{"compound": "Cu2O(100) with a bridging OH density of 5.6 nm⁻², as a model of the native oxide on Cu", "system": "reaction C5H7O2* + H* → Hacac at a full inhibitor layer of acetylacetone (enol) (bound by Hacac + OH* → C5H7O2* + H2O; 2.8 per nm²), 1.43 nm² cell", "method": "transition-state theory on rev-vdW-DF2//r2SCAN+rVV10", "remark": "r2SCAN+rVV10 missed its lab check on layers' densities and losses; the saddle may be that of another motion", "log₁₀ of the net reaction rate per surface site (s⁻¹) at 150 °C, side reactions ignored": -12.4, "log₁₀ of the net reaction rate per surface site (s⁻¹) at 250 °C, side reactions ignored": -6.4, "log₁₀ of the net reaction rate per surface site (s⁻¹) at 350 °C, side reactions ignored": -2.5, "log₁₀ of the net reaction rate per surface site (s⁻¹) at 450 °C, side reactions ignored": 0.2}
{"compound": "the gas-phase dissociative ionization e⁻ + GaCl(NH2)2 → Ga(NH2)2 + Cl⁺ + 2 e⁻", "method": "r2SCAN-D4//ωB97X-D3(BJ)", "remark": "not checked against measurements", "thermochemical threshold at 0 K [eV]": 17.53}
{"compound": "tetragonal (P42/nmc) ZrO2 with Ta on 12.5% of the cation sites and compensating vacancies on 3.12% of the cation sites", "system": "stress-free, one quasi-random Zr27Ta4O64 cell", "method": "r2SCAN+rVV10", "remark": "not checked against measurements", "minimum pseudocubic lattice parameter [angstrom]": 5.069, "second-longest pseudocubic lattice parameter [angstrom]": 5.077, "maximum pseudocubic lattice parameter [angstrom]": 5.202}
{"compound": "PHBr2⁺ → Br⁺ + PHBr in the gas phase", "method": "ωB97M-V//ωB97X-D3(BJ)", "remark": "not checked against measurements", "fragmentation energy at 0 K [eV]": 4.95}
{"compound": "Si2=N• dangling bond near the Si3N4/Si(001) interface", "system": "3.1 Å into the amorphous Si3N4 from interface 1", "method": "HISS", "remark": "one site in one model; shallow levels aren't counted", "thermodynamically stable charge state with the Fermi level at the Si valence band maximum [e]": 0.00, "charge state of lowest formation energy at the Si conduction band minimum [e]": -1}
{"compound": "single Mo adatom on the Al(100) surface", "method": "transition-state theory on r2SCAN+rVV10", "remark": "this method missed its lab check on barriers; the adatom is metastable, as it's lower once it enters or rearranges the surface; functionals disagree on its spin; the prefactor is assumed, and may be tenfold off", "exchange rate per path with a surface atom at 25 °C [s⁻¹]": 7.7e+09, "exchange rate per path with a surface atom at 100 °C [s⁻¹]": 3.7e+10, "exchange rate per path with a surface atom at 250 °C [s⁻¹]": 2.4e+11}
{"compound": "Ge(100)-(2×1), with one H on each dimer atom", "system": "band of the C-H stretch of CH2 bonded to C and N (mixed with the symmetric C-H stretch of CH3 bonded to N; antisymmetric C-H stretch of CH2 bonded to C and N; the lower in wavenumber of 2 such; one mode per cell) at the reacting site after the step Ge-H* + Hf(NEtMe)4 → Ge-Hf(NEtMe)3* + HNEtMe, 1.3 nm² cell", "method": "PBEsol", "remark": "not checked against measurements; the product may have lower forms", "surface-normal component of the infrared intensity per cell [km/mol]": 0.0}
{"compound": "amorphous InGaZnO4 quenched at 3 K/ps", "system": "Zn atom (bonded to 5 O; 2.90 Å from the defect) at an O vacancy holding two H (charge +2; as one H on metal and a hydroxyl; the missing O was bonded to 1 In, 1 Ga and 1 Zn; nearest metals In at 2.0 Å, Ga at 2.0 Å, Zn at 2.5 Å, Zn at 2.9 Å and Ga at 2.9 Å)", "method": "LAK on r2SCAN geometries", "remark": "such values missed their lab check; a learned potential made the glass", "⁶⁷Zn quadrupolar coupling constant C_Q [MHz]": -15.7}
{"compound": "iridium (Ir)", "space_group": "Fm-3m, cubic", "system": "Cl trapped at a vacancy, Cl next to 9 Ir, including the vacancy's formation, Cl taken from HCl with release of H2", "method": "PBEsol on rescaled r2SCAN geometries", "remark": "not checked against measurements", "dissolution energy neglecting zero-point vibrations [eV]": 5.05, "solution energy including r2SCAN zero-point energy [eV]": 5.04}
{"compound": "polar orthorhombic ZrO2 with Ti substituting for 6.25% of the cations", "system": "(001) film at +1% biaxial strain, one quasi-random Zr30Ti2O64 cell, uniform polarization reversal with oxygen crossing the cation planes, through Pbcm", "method": "HSE06 on r2SCAN+rVV10 geometries", "remark": "not checked against measurements", "switching barrier Eb [meV per formula unit]": 170.1}
{"compound": "gaseous In(NMe3)", "system": "name: (trimethylamine)indium", "method": "binary-encounter-Bethe (BEB) theory on Hartree-Fock orbitals with an ωB97M-V threshold", "remark": "not checked against measurements", "electron-impact total ionization cross section (TICS) at 50 eV [Å²]": 15.3, "electron-impact total ionization cross section (TICS) at 70 eV [Å²]": 15.8, "electron-impact total ionization cross section (TICS) at 100 eV [Å²]": 15.1, "electron-impact total ionization cross section (TICS) at 200 eV [Å²]": 11.9, "electron-impact total ionization cross section (TICS) at 500 eV [Å²]": 7.05, "electron-impact total ionization cross section (TICS) at 1000 eV [Å²]": 4.31}
{"compound": "Si(111), with one H on each top Si atom", "system": "etch step (*Si)3SiH + HCl(g) → (*Si)3SiCl + H2(g) (HCl replacing H), 1.15 nm² cell", "method": "RPBE//r2SCAN+rVV10", "remark": "not checked against measurements", "adsorption energy of the unreacted molecule (negative = exothermic) [eV]": 0.05, "ΔE_rxn (separated reactants → separated products) [eV]": -0.65, "energy of reaction from the isolated reactants to the adsorbed products, without desorption [eV]": -0.64, "energy change on desorption of the gaseous product [eV]": -0.01}